rev-vdW-DF2 gives the reaction Ru(CH2CHCHCH2)(PhEt)* → Ru(cyclo[C(CH2CH2)CHCHCHCHCH])(CH2CHCHCH2)* + H* on Ru(10-15) precovered with 1.2 PhEt per nm² (1.69 nm² cell, PhEt: ethylbenzene) (remark: the barrier may be too high, as the path starts above the reactants' lowest state) a C-H bond length in the transition state (breaking bond) of 1.55 angstrom, a magnitude of the imaginary frequency at the transition state in the rigid-slab approximation of 1048 cm-1, a total net Bader charge of the adsorbed species in the TS geometry of -1.00 e and a ZPVE correction to the forward barrier height of -0.12 eV.
r2SCAN+rVV10 predicts that a short-circuited metal-insulator-metal stack (metal: Al(111), insulator: wurtzite Al<sub>0.67</sub>Sc<sub>0.33</sub>N(0001)) (8 cation planes thick, ordered alloy with zigzag chains of the rarer cation, fcc Al strained to fit the film, abrupt single-domain model, polarized from bottom to top, with one N vacancy in the layer of cation plane 7 from the bottom, one per 55 Å², neutral cell, planes counted from the interface that the polarization points away from) (remark: not checked against measurements; an electrode reconstructed) has a ΔE<sub>band</sub> relative to E<sub>F</sub> at cation plane no. 1 (defective − defect-free) of -0.06 eV, a ΔE<sub>band</sub> relative to E<sub>F</sub> at cation plane no. 2 (defective − defect-free) of -0.14 eV, a ΔE<sub>band</sub> relative to E<sub>F</sub> at cation plane no. 3 (defective − defect-free) of -0.25 eV, a ΔE<sub>band</sub> relative to E<sub>F</sub> at cation plane no. 4 (defective − defect-free) of -0.39 eV, a ΔE<sub>band</sub> relative to E<sub>F</sub> at cation plane no. 5 (defective − defect-free) of -0.49 eV and a ΔE<sub>band</sub> relative to E<sub>F</sub> at cation plane no. 6 (defective − defect-free) of -0.54 eV.
PBEsol ΔSCF on r2SCAN+rVV10 geometries gives a surface Ge atom (bonded to 3 Ge, and to W of the adsorbate; 0.4 Å below the adsorbate-free surface's top heavy atom; one of 2 alike) beside the adsorbed product of the step WF5* → WF4* + F* (earlier: WF6 dissociates at its bond to F) on p(2×2) asymmetric-dimer reconstruction of clean Ge(100) (θ = 0.78 nm⁻²) (remark: its lab check passed, but had no case like this; a 3p hole stands in for the 3d one; the product may have lower forms; less sure, as electrons probably drifted into a level that the hole pulls down) a binding energy E<sub>b</sub> of the germanium 3d5/2 level with respect to the vacuum level of the surface without adsorbates (calibrated to one measured line) of 33.59 eV and a Ge 3d5/2 CLS relative to the substrate component of -0.23 eV.
HSE06 gives interstitial O near the interface of amorphous Al2O3 on amorphous InGa3Zn2O8 (3.6 Å into the amorphous Al2O3 from interface 1, bonded to 1 Al + 1 O at charge +1, bonded to 4 Al at charge -2) (remark: one site in one model; this method missed its lab check) a Fermi level above the amorphous InGa<sub>3</sub>Zn<sub>2</sub>O<sub>8</sub> VBM at which charge states +1 and 0 have equal formation energy of 1.00 eV, an E<sub>c</sub> − E(+1/0), amorphous InGa<sub>3</sub>Zn<sub>2</sub>O<sub>8</sub> of 1.87 eV, a Fermi level above the amorphous Al<sub>2</sub>O<sub>3</sub> VBM at which charge states +1 and 0 have equal formation energy of 0.67 eV, an E<sub>c</sub> − E(+1/0), amorphous Al<sub>2</sub>O<sub>3</sub> of 4.77 eV, a Fermi level above the amorphous InGa<sub>3</sub>Zn<sub>2</sub>O<sub>8</sub> VBM at which charge states 0 and -2 have equal formation energy of 2.16 eV and an E<sub>c</sub> − E(0/-2), amorphous InGa<sub>3</sub>Zn<sub>2</sub>O<sub>8</sub> of 0.70 eV.
r2SCAN gives Ta diffusing along the Ir(111)/TiN(111) CSL interface (Ti termination) (domain-matched at 16:13 surface unit cells, 13.9° twist, TiN carrying strains of 0.8% and 0.8%) (remark: this method missed its lab check; an idealized interface) a ΔE<sub>sub</sub> of Ta relative to the most stable Ta state there of 0.00 eV.
LAK on r2SCAN geometries predicts that a Ga atom (with a share of the trapped electrons; neighbours O at 1.85, 1.90 and 1.92 Å; nearest metal Ga at 3.06 Å; 1.7 Å from the defect) at an O vacancy (charge 0; the missing O was bonded to 2 In and 2 Ga; nearest metals Ga at 1.7 Å, In at 2.3 Å, Ga at 2.4 Å, In at 2.5 Å and Ga at 3.5 Å) in amorphous indium gallium oxide with an atomic In:Ga ratio of 3:1 (remark: such values missed their lab check; a learned potential made the glass; the structure isn't a minimum in HSE06; it may ionize in a larger cell) has a quadrupole interaction constant C_Q of the ⁷¹Ga nucleus of 11.5 MHz and an asymmetry η<sub>Q</sub> of the quadrupole coupling tensor of 0.17.
r2SCAN predicts that Li solute in MoC [No. 187] (Δμ<sub>i</sub> ≤ 0 and vacancy E<sub>f</sub> ≥ 0 as the only bounds on the rich limits, no limits from other compounds) (remark: not checked against measurements) has an equilibrium activation energy for diffusion by the interstitial mechanism, relative to its most stable site (Mo-rich limit) of 3.96 eV and an equilibrium activation energy for diffusion by the interstitial mechanism, relative to its most stable site (C-rich limit) of 3.96 eV.
a mean-field microkinetic model on r2SCAN+rVV10//rev-vdW-DF2 (worse than guessing on published processes) predicts that thermal ALD of MoSi2 on Mo/Si-terminated tetragonal MoSi2(110) from MoO2Cl2, then SiH4, then H2 (doses: 10 Pa for 2 s then 100 Pa for 10 s then 100 Pa for 10 s, with 5 s purges) (remark: this model missed its lab check; self-limited growth, with solid SiO2 favoured) has a net Mo loading per cycle at T = 300 °C of 0.24 atoms/nm², a net Si loading per cycle at T = 300 °C of 0.48 atoms/nm², a net Mo loading per cycle at T = 400 °C of 0.87 atoms/nm² and a net Si loading per cycle at T = 400 °C of 1.7 atoms/nm².